Calculated properties

| compound | symmetry | case | theory | remark | E$_b$ of interstitial F to the vacancy (no ZPE, E$_b$ > 0 for attraction) [eV] | F–vacancy binding energy (relative to interstitial F, positive for attraction, with r2SCAN ZPE correction) [eV] |
|---|---|---|---|---|---|---|
| NbN | P$\bar{6}$m2 | F trapped at a vacancy of Nb, F with 2 Nb and 4 N neighbors | r2SCAN+rVV10 on rescaled r2SCAN geometries | not checked against measurements | 2.80 | 2.82 |
| MoN | Pnma | F trapped at a vacancy of Mo, F next to 2 Mo and 3 N, host N displaced off the lattice sites | r2SCAN+rVV10 on rescaled r2SCAN geometries | not checked against measurements | 2.12 | 2.14 |
| Pd | Fm$\bar{3}$m | F trapped at a vacancy, F adjacent to 12 Pd | RPBE on rescaled r2SCAN geometries | not checked against measurements; run without spin, though r2SCAN would give the crystal moments | 2.20 | 2.25 |